Calculated properties

| formula | system | functional | remark | quadrupole coupling C_Q of ¹⁷O [MHz] |
|---|---|---|---|---|
| low-density non-crystalline InGaZnO$_{4}$ (mass density 4.75 g/cm³) | O atom (bonded to 3 In and 1 Ga; 3.19 Å from the defect) at interstitial H (charge -1; as a hydroxyl; nearest metals In at 2.5 Å, Zn at 2.6 Å, In at 2.8 Å, Zn at 2.8 Å and Zn at 2.8 Å) | LAK on r²SCAN geometries | such values missed their lab check; a learned potential made the glass; metals trap two of the electrons, and in HSE06 such forms are almost never as stable as charge +1; includes a lasting rearrangement of the glass | -2.81 |